DFT results

At the DD-PBE0 level, O-vacancy defect in a-InGaZnO4 cooled at 3 K ps⁻¹ (Δμ = 0 relative to ½O2, EF = CBM, sample 2 with 168 atoms) (remark: a learned potential made the glass; not checked against measurements) shows a lowest defect formation energy over all sites, charge state +2 of 3.10 eV and a lowest defect formation energy over all sites, charge state 0 of 2.86 eV. According to r2SCAN meta-GGA, interstitial H in amorphous In-Ga oxide (In:Ga = 1:1) (180-atom sample no. 3, Fermi level at the conduction band minimum, against ½H2) (remark: a learned potential made the glass; not checked against measurements) has a lowest defect formation energy over all sites, charge state +1 of -1.29 eV and a minimum formation energy across sites in the -1 charge state, excluding non-hydride configurations at -1 of 1.15 eV. At the HISS level, interstitial H in amorphous Ga-Zn oxide (Ga:Zn = 5:1) (174-atom sample no. 2, Fermi level at the conduction band minimum, against ½H2) (remark: a learned potential made the glass; not checked against measurements) shows a lowest defect formation energy over all sites, charge state +1 of 0.36 eV and a minimum formation energy across sites in the -1 charge state, excluding non-hydride configurations at -1 of -0.17 eV. At the HISS level, oxygen vacancy in amorphous In–Ga–Zn–O (In:Ga:Zn = 4:1:1) (Δμ = 0 relative to ½O2, EF = CBM, sample 5 with 174 atoms) (remark: a learned potential made the glass; not checked against measurements) shows a lowest defect formation energy over all sites, charge state 0 of 2.97 eV. According to r2SCAN meta-GGA, an O vacancy in amorphous In-Ga-Zn oxide (In:Ga:Zn = 5:1:3) (168-atom sample no. 1, Fermi level at the conduction band minimum, against ½O2) (remark: a learned potential made the glass; not checked against measurements; corrected for the glass's own relaxation) has a lowest defect formation energy over all sites, charge state +2 of 1.40 eV. At the HISS level, interstitial H in amorphous Ga2O3 (180-atom sample no. 7, Fermi level at the conduction band minimum, against ½H2) (remark: a learned potential made the glass; not checked against measurements; includes a lasting rearrangement of the glass) shows a ΔEf of OH adjacent to two trapped electrons at its lowest-energy site (q = -1) of -0.85 eV. According to HISS, vacant O site in amorphous In–Ga oxide (In:Ga = 3:1) (sample mean, EF at the conduction-band edge, referenced to ½O2) (remark: a learned potential made the glass; not checked against measurements) has a lowest defect formation energy over all sites, charge state +2 of 2.15 eV and a lowest defect formation energy over all sites, charge state 0 of 2.64 eV. At the r2SCAN meta-GGA level, H at an interstitial site in amorphous In-Ga-Zn oxide (In:Ga:Zn = 1:1:2 at. ratio) (Δμ = 0 relative to ½H2, EF = CBM, sample 4 with 162 atoms) (remark: a learned potential made the glass; not checked against measurements; includes a lasting rearrangement of the glass) shows a ΔEf of OH adjacent to two trapped electrons at its lowest-energy site (q = -1) of -0.08 eV. At the HSE06 (relaxed in HSE06) level, oxygen vacancy in amorphous In–Ga–Zn–O (In:Ga:Zn = 3:2:1) (sample mean, EF at the conduction-band edge, referenced to ½O2) (remark: a learned potential made the glass; not checked against measurements) shows a lowest defect formation energy over all sites, charge state +2 of 2.01 eV and a lowest defect formation energy over all sites, charge state 0 of 2.31 eV. According to r2SCAN meta-GGA, H at an interstitial site in amorphous In-Ga-Zn oxide (In:Ga:Zn = 5:1:6 at. ratio) (Δμ = 0 relative to ½H2, EF = CBM, sample 5 with 162 atoms) (remark: a learned potential made the glass; not checked against measurements) has a lowest defect formation energy over all sites, charge state +1 of -1.27 eV and a minimum formation energy across sites in the -1 charge state, excluding non-hydride configurations at -1 of 0.73 eV. According to r2SCAN meta-GGA, vacant O site in amorphous Ga–Zn oxide (Ga:Zn = 2:1) (sample mean, EF at the conduction-band edge, referenced to ½O2) (remark: a learned potential made the glass; not checked against measurements) has a lowest defect formation energy over all sites, charge state +2 of 3.03 eV and a lowest defect formation energy over all sites, charge state 0 of 2.93 eV. According to r2SCAN meta-GGA, interstitial H in amorphous In-Ga-Zn oxide (In:Ga:Zn = 1:2:1) (171-atom sample no. 4, Fermi level at the conduction band minimum, against ½H2) (remark: a learned potential made the glass; not checked against measurements; includes a lasting rearrangement of the glass) has a ΔEf of OH adjacent to two trapped electrons at its lowest-energy site (q = -1) of 0.51 eV. At the HSE06 (relaxed in HSE06) level, interstitial H in amorphous In-Ga-Zn oxide (In:Ga:Zn = 4:2:3) (168-atom sample no. 5, Fermi level at the conduction band minimum, against ½H2) (remark: a learned potential made the glass; not checked against measurements) shows a lowest defect formation energy over all sites, charge state +1 of -1.31 eV and a minimum formation energy across sites in the -1 charge state, excluding non-hydride configurations at -1 of 0.88 eV. At the HSE06 (relaxed in HSE06) level, interstitial hydrogen in amorphous indium zinc oxide (In:Zn = 1:1) (Δμ = 0 relative to ½H2, EF = CBM, sample 3 with 162 atoms) (remark: a learned potential made the glass; not checked against measurements; includes a lasting rearrangement of the glass) shows a ΔEf of OH adjacent to two trapped electrons at its lowest-energy site (q = -1) of 0.71 eV. According to HSE06 (relaxed in HSE06), interstitial hydrogen in amorphous indium gallium oxide (In:Ga = 1:5) (Δμ = 0 relative to ½H2, EF = CBM, sample 7 with 180 atoms) (remark: a learned potential made the glass; not checked against measurements) has a lowest defect formation energy over all sites, charge state +1 of -0.53 eV and a minimum formation energy across sites in the -1 charge state, excluding non-hydride configurations at -1 of 0.39 eV. According to r2SCAN meta-GGA, oxygen vacancy in amorphous In–Ga–Zn–O (In:Ga:Zn = 3:1:1) (sample mean, EF at the conduction-band edge, referenced to ½O2) (remark: a learned potential made the glass; not checked against measurements) has a lowest defect formation energy over all sites, charge state +2 of 1.48 eV and a lowest defect formation energy over all sites, charge state 0 of 2.61 eV. According to r2SCAN meta-GGA, interstitial hydrogen in amorphous gallium zinc oxide (Ga:Zn = 1:2) (Δμ = 0 relative to ½H2, EF = CBM, sample 4 with 156 atoms) (remark: a learned potential made the glass; not checked against measurements; the trap may ionise in a larger cell) has a ΔEf of OH adjacent to two trapped electrons at its lowest-energy site (q = -1) of 0.51 eV. According to HISS, H at an interstitial site in amorphous In-Ga-Zn oxide (In:Ga:Zn = 2:1:1 at. ratio) (Δμ = 0 relative to ½H2, EF = CBM, sample 1 with 171 atoms) (remark: a learned potential made the glass; not checked against measurements) has a lowest defect formation energy over all sites, charge state +1 of -0.80 eV and a minimum formation energy across sites in the -1 charge state, excluding non-hydride configurations at -1 of 0.19 eV. According to HISS, an O vacancy in amorphous In-Zn oxide (In:Zn = 1:2) (156-atom sample no. 3, Fermi level at the conduction band minimum, against ½O2) (remark: a learned potential made the glass; not checked against measurements) has a lowest defect formation energy over all sites, charge state +2 of 2.20 eV and a lowest defect formation energy over all sites, charge state 0 of 1.99 eV. According to DD-PBE0, H at an interstitial site in amorphous In-Ga-Zn oxide (In:Ga:Zn = 3:1:2 at. ratio) (Δμ = 0 relative to ½H2, EF = CBM, sample 5 with 168 atoms) (remark: a learned potential made the glass; not checked against measurements) has a lowest defect formation energy over all sites, charge state +1 of -0.77 eV, a minimum formation energy across sites in the -1 charge state, excluding non-hydride configurations at -1 of 0.60 eV and a ΔEf of OH adjacent to two trapped electrons at its lowest-energy site (q = -1) of 0.17 eV.